PET-OMat-S (machine-learned potential) run on LuLaIr6B4 in P6/mmm finished: lowest zone-center optical phonon frequency (negative if imaginary) = 57.59 cm^-1
DFT (PBEsol) run on K2ClBr in R-3m, +0.75% biaxial strain in the (0001) plane finished: lowest zone-center optical phonon frequency (negative if imaginary) = 86.03 cm^-1
DFT (PBE) run on TiAl2 in Cmmm, +1.5% uniaxial strain along [001] finished: lowest zone-center optical phonon frequency (negative if imaginary) = 218.5 cm^-1
PET-OMat-S (machine-learned potential) run on ordered Sn0.5Si2Ge1.5C in Cm, #8 finished: lowest zone-center optical phonon frequency (negative if imaginary) = 60.10 cm^-1